Within PBE0-D3(BJ)//ωB97X-D3(BJ), the gas-phase dissociative ionization e⁻ + WFCl3 → WCl3 + F⁺ + 2 e⁻ (remark: not checked against measurements) is found to have a thermodynamic threshold energy at 0 K of 22.42 eV.

Within CCSD(T)//ωB97X-D3(BJ), the gas-phase dissociative ionization e⁻ + Zn(allyl)Cl → ZnCl + allyl⁺ + 2 e⁻ (remark: not checked against measurements) is found to have a thermodynamic threshold energy at 0 K of 10.75 eV.

Within CCSD(T)//ωB97X-D3(BJ), the reaction AlBrI<sub>2</sub>(g) + e⁻ → AlI<sub>2</sub>⁺(g) + Br(g) + 2e⁻ (remark: not checked against measurements) is found to have a thermodynamic threshold energy at 0 K of 11.27 eV.

Within r²SCAN-D4//ωB97X-D3(BJ), the gas-phase DEA channel Ag(PH<sub>3</sub>) + e⁻ → Ag⁻ + PH<sub>3</sub> (remark: not checked against measurements) is found to have a thermodynamic threshold energy at 0 K of -0.90 eV.

the gas-phase ion-pair formation e⁻ + CoCp(CO)(N2) → CoCp(CO)⁻ + N2⁺ + e⁻ was studied in PBE0-D3(BJ)//ωB97X-D3(BJ) (remark: not checked against measurements; the double hybrid and the other functionals disagree; a ground state's spin is unsure), where its thermodynamic threshold energy at 0 K equals 15.15 eV.

Within r²SCAN-D4//ωB97X-D3(BJ), the gas-phase dissociative ionization e⁻ + GaH3(thf) → GaH3 + THF⁺ + 2 e⁻ (thf: tetrahydrofuran) (remark: not checked against measurements) is found to have a thermodynamic threshold energy at 0 K of 9.67 eV.

Within B2GP-PLYP-D3(BJ)//ωB97X-D3(BJ), the gas-phase ion-pair formation e⁻ + VCl3(NMe2) → VCl2(NMe2)⁺ + Cl⁻ + e⁻ (remark: not checked against measurements; spin-contaminated) is found to have a thermodynamic threshold energy at 0 K of 7.67 eV.

Within ωB97M-V//ωB97X-D3(BJ), the gas-phase dissociative electron attachment e⁻ + SiMe3(vinyl) → SiMe2(vinyl) + CH3⁻ (remark: not checked against measurements) is found to have a thermodynamic threshold energy at 0 K of 3.89 eV.

Within PBE0-D3(BJ)//ωB97X-D3(BJ), the gas-phase dissociative ionization e⁻ + VO(OMe)3 → V(OMe)3⁺ + O + 2 e⁻ (remark: not checked against measurements) is found to have a thermodynamic threshold energy at 0 K of 12.48 eV.

the gas-phase ion-pair formation e⁻ + CuCl(py) → CuCl⁻ + pyridine⁺ + e⁻ (py: pyridine) was studied in B2GP-PLYP-D3(BJ)//ωB97X-D3(BJ) (remark: not checked against measurements), where its thermodynamic threshold energy at 0 K equals 9.86 eV.

Within ωB97M-V//ωB97X-D3(BJ), the appearance of Br⁺ from gaseous SbClBr<sub>2</sub> under electron impact (co-products: SbClBr + 2 e⁻) (remark: not checked against measurements) is found to have a thermodynamic threshold energy at 0 K of 14.37 eV.

the reaction GeCl<sub>3</sub>(OSiH<sub>3</sub>)(g) + e⁻ → GeCl<sub>3</sub>(g) + SiH<sub>3</sub>O⁻(g) was studied in r²SCAN-D4//ωB97X-D3(BJ) (remark: not checked against measurements), where its thermodynamic threshold energy at 0 K equals 0.96 eV.

the gas-phase dissociative ionization e⁻ + PhPO3H2 → C6H6O2P⁺ (SMILES O=[P](O)c1ccccc1) + OH + 2 e⁻ (parent molecule: phenylphosphonic acid) was studied in PBE0-D3(BJ)//ωB97X-D3(BJ) (remark: not checked against measurements), where its thermodynamic threshold energy at 0 K equals 11.81 eV.

Within r²SCAN-D4//ωB97X-D3(BJ), the gas-phase dissociative electron attachment e⁻ + ZnEt(OSiMe3) → ZnEt⁻ + OSiMe3 (remark: not checked against measurements) is found to have a thermodynamic threshold energy at 0 K of 3.68 eV.

Within ωB97M-V//ωB97X-D3(BJ), the gas-phase dissociative ionization e⁻ + RuH(CO)2 → Ru(CO)2⁺ + H + 2 e⁻ (remark: not checked against measurements) is found to have a thermodynamic threshold energy at 0 K of 10.02 eV.

Within B2GP-PLYP-D3(BJ)//ωB97X-D3(BJ), the gas-phase dissociative ionization e⁻ + tBuNH2 → (CH3)2CNH2⁺ + CH3 + 2 e⁻ (parent molecule: tert-butylamine) (remark: this method's mean absolute error is over its lab check's limit) is found to have a thermodynamic threshold energy at 0 K of 8.56 eV.